{"compound": "TiV2C2", "space_group": "Immm", "system": "N substituting for C, 7.14% N", "method": "LDA", "DOS within ~0.4 eV of EF [states/eV per atom]": 0.436}
{"compound": "ζ-Fe2N-type ditungsten carbide", "system": "P-on-C substitution (P_{C}), 1 out of 8", "method": "PBEsol", "DOS within ~0.4 eV of EF [states/eV per atom]": 0.512}
{"compound": "Au1 Si1 Y1", "space_group": "#62", "system": "neutral Si-on-Au antisite (Si_{Au}), cell size N_atoms = 24", "method": "BEEF-vdW", "DOS within ~0.4 eV of EF [states/eV per atom]": 0.426}
{"compound": "Rh2NiInB", "space_group": "P4/mmm", "method": "TM", "remark": "doubtful: the average over energy may be far from the value at the Fermi level itself, and can even change the other way", "DOS within ~0.4 eV of EF [states/eV per atom]": 0.390}
{"compound": "Ba2Au3Sn4Ge", "space_group": "P-4m2", "system": "neutral Ge-on-Sn antisite (site 1 of 3), 30-atom cell", "method": "r2SCAN", "DOS within ~0.4 eV of EF [states/eV per atom]": 0.362}
{"compound": "La3 Pt1 Rh2 Sn3", "space_group": "#157", "method": "rSCAN", "DOS within ~0.4 eV of EF [states/eV per atom]": 0.496}
{"compound": "Ag3 Co3 Cu1 Ir1", "space_group": "#115", "method": "SOGGA", "DOS within ~0.4 eV of EF [states/eV per atom]": 1.053, "spin polarisation near the Fermi level [%]": -63.18, "maximum local spin moment [Bohr magnetons]": 1.807}
{"compound": "C7 Hf3 Nb3 Ta1", "space_group": "#8", "method": "N12", "DOS within ~0.4 eV of EF [states/eV per atom]": 0.287}
{"compound": "In1 Pt3", "space_group": "#12", "system": "neutral vacancy on the Pt sublattice (V_{Pt}) (site 1 of 3), cell size N_atoms = 32", "method": "HISS", "DOS within ~0.4 eV of EF [states/eV per atom]": 0.377}
{"compound": "Ag1 Al1 Ga3", "space_group": "#186", "system": "neutral vacancy on the Ga sublattice (V_{Ga}) (next to 3 Ag and 9 Ga), cell size N_atoms = 40", "method": "PBEsol", "DOS within ~0.4 eV of EF [states/eV per atom]": 0.351}
{"compound": "Ag2Au6Ga2Sb", "space_group": "Cm", "method": "r2SCAN", "remark": "doubtful: it relaxed to a cell whose proportions differ from the given one's by over 8%", "DOS within ~0.4 eV of EF [states/eV per atom]": 0.303, "maximum phonon frequency at Γ (simulation cell) [cm^-1]": 181.7, "energy of mixing ΔE_mix (reference states: Au₈Ga₂Sb and Ag₈Ga₂Sb, both in space group C2/m) [meV atom⁻¹]": -26.72}
{"compound": "Nb1 S3 Se1 W1", "system": "atomically thin sheet", "method": "LDA", "DOS within ~0.4 eV of EF [states/eV per atom]": 0.449}